Simulation summary

gas-phase electron-impact dissociative ionization e + H2CS → HCS⁺ + H + 2e | r²SCAN-D4//ωB97X-D3(BJ) (remark: not checked against measurements) | thermodynamic threshold energy at 0 K: 11.57 eV
the gas-phase dissociative ionization e⁻ + MoOF3 → MoOF2 + F⁺ + 2 e⁻ | PBE0-D3(BJ)//ωB97X-D3(BJ) (remark: not checked against measurements) | thermodynamic threshold energy at 0 K: 21.99 eV
electron-impact cracking of ScCl3(C2H4) gas to ScCl3⁺ + C2H4 + 2e⁻ | B2GP-PLYP-D3(BJ)//ωB97X-D3(BJ) (remark: not checked against measurements) | thermodynamic threshold energy at 0 K: 11.83 eV
electron-impact cracking of BCl2(NH2) gas to BCl2⁺ + NH2 + 2e⁻ | B2GP-PLYP-D3(BJ)//ωB97X-D3(BJ) (remark: not checked against measurements) | thermodynamic threshold energy at 0 K: 13.02 eV
production of NO⁻ plus Rh(CO)2 by dissociative attachment of a free electron to vapor-phase Rh(CO)2(NO) | CCSD(T)//ωB97X-D3(BJ) (remark: not checked against measurements; some of this molecule's thresholds have a large triples correction) | thermodynamic threshold energy at 0 K: 2.09 eV
the gas-phase dissociative electron attachment e⁻ + GaCl(PH3) → GaCl⁻ + PH3 | ωB97M-V//ωB97X-D3(BJ) (remark: not checked against measurements) | thermodynamic threshold energy at 0 K: -0.04 eV
gas-phase ion-pair formation e⁻ + BMe2(NHMe) → BMe(NHMe)⁺ + CH3⁻ + e⁻ | ωB97M-V//ωB97X-D3(BJ) (remark: not checked against measurements) | thermodynamic threshold energy at 0 K: 10.14 eV
electron-induced heterolytic cleavage ReOF4 → ReOF3⁺ + F⁻ in the gas phase | ωB97M-V//ωB97X-D3(BJ) (remark: not checked against measurements) | thermodynamic threshold energy at 0 K: 11.04 eV
electron-induced loss of a singly charged chlorine cation from gas-phase BCl2 leaving neutral BCl and 2 free electrons | B2GP-PLYP-D3(BJ)//ωB97X-D3(BJ) (remark: not checked against measurements) | thermodynamic threshold energy at 0 K: 16.41 eV
the gas-phase ion-pair formation e⁻ + tBuOH → tBu⁺ + OH⁻ + e⁻, parent molecule: tert-butanol | CCSD(T)//ωB97X-D3(BJ) (remark: not checked against measurements) | thermodynamic threshold energy at 0 K: 9.10 eV
the gas-phase dissociative ionization e⁻ + Cu(acac)(CO) → Cu(acac) + CO⁺ + 2 e⁻, acac: acetylacetonato | PBE0-D3(BJ)//ωB97X-D3(BJ) (remark: not checked against measurements) | thermodynamic threshold energy at 0 K: 15.62 eV
gas-phase dissociative electron attachment e⁻ + MoCl(NMe2) → MoCl + NMe2⁻ | CCSD(T)//ωB97X-D3(BJ) (remark: not checked against measurements) | thermodynamic threshold energy at 0 K: 2.65 eV